Calculated properties

1. Cu2RbFrTe2 (010) surface (#8), 8.7 Å thin film: r2SCAN+rVV10 ionisation energy 4.1 eV
2. NiVBaP2 (100) surface (#119), 3.9 Å thin film: GGA-PBEsol ionisation energy 4.0 eV
3. Zn2MgO3 (11-20) surface (#164), 9.0 Å thin film: HSE ionisation energy 5.8 eV
4. Zn3CdTe4 (010) surface (#8), 6.5 Å thin film: GGA-PBEsol ionisation energy 5.2 eV